With harmonic transition-state theory on RPBE//rev-vdW-DF2, we obtain for the reaction Mo(CH2CHCH2)Cp(CO)2* → Mo(CH2CCH2)Cp(CO)2* + H* on Mo(321) precovered with 6.6 CO per nm² (lateral cell area: 1.67 nm²) (remark: the barrier may be far too high, as the path may not begin at the reactant's lowest pose; any barrier to entering the layer is left out; may be too fast, as any rise to the separated fragments isn't counted) a log10 of the reaction probability per collision from the gas (300 °C, if the layer doesn't block it) of -9.6.
With harmonic transition-state theory on RPBE//rev-vdW-DF2, we obtain for the reaction HCOOH* → CHOH* + O* on Ru(0001) precovered with 5.9 O per nm² (1.02 nm² cell) (remark: the barrier may be too high, as the path starts above the reactants' lowest state; any barrier to entering the layer is left out) a log10 of the reaction probability per collision from the gas (300 °C, if the layer doesn't block it) of -15.8.